r2SCAN+rVV10 gives the (041) surface of Hf2ZnN (Cmcm) a surface energy of 2.3 J/m2.
HSE06 predicts that CdAlON (Pca2₁) has a calculated band gap of 2.5 eV.
HSE06 with spin-orbit coupling where it matters gives Ag₂MoCl₆ (silver molybdenum chloride) (R3̄) (remark: without spin-orbit coupling) a mean electron effective mass of 1.61 m_e.
r2SCAN+rVV10 predicts that CsAg₆Cl₁₂ (cesium silver chloride) (R3̄) has a bulk modulus of 25 GPa.
phonons alone in r2SCAN, at 300 K gives Ti3CuO (Cmcm) a mean free path of electrons at 300 K in r2SCAN, with any correction for spin-orbit coupling of 2.0 nm and a phonon-limited resistivity at 300 K in r2SCAN, with any correction for spin-orbit coupling of 88.69 μΩ cm.
r2SCAN gives Ti₆N₅ (titanium nitride) (C2/m) a net magnetic moment of 0.0 μB/atom.
r2SCAN gives the (20-21) surface of SmRhSn (P-62m) a surface energy of 1.2 J/m2.
r2SCAN gives Cu₂ZnSiTe₃S (Cm) a lattice thermal conductivity along a at 300 K by the Boltzmann equation in r2SCAN of 6.05 W/(m K), a lattice thermal conductivity along b at 300 K by the Boltzmann equation in r2SCAN of 6.41 W/(m K), a lattice thermal conductivity along c at 300 K by the Boltzmann equation in r2SCAN of 5.91 W/(m K), a free path beyond which half of the heat is carried at 300 K by the Boltzmann equation in r2SCAN of 115.3 nm, a mean lattice thermal conductivity with one isotope of each element at 300 K by the Boltzmann equation in r2SCAN of 6.14 W/(m K) and a share of the heat-carrying phonons' scattering that is by four-phonon collisions at 300 K by the Boltzmann equation in r2SCAN of 11.4 %.